Simulation summary

monoclinic hafnia in P2₁/c, Ni in an interstitial position, charge -1, spin 1/2, about C1 symmetry, nucleus: Hf with 7 O at 2.06 to 2.32 Å and 1 Ni at 2.56 Å, 2.56 Å from the atom with the most spin by HSE06 hybrid DFT (remark: hardly checked against measurements for such a metal; this charge is never the stable one; the orbital term is left out, and may be large; the isotropic part lacks core polarization) -> Hf-177 isotropic HFCC 15.6 MHz, axial hyperfine constant b of hafnium-177 with A∥ = a + 2b 3.72 MHz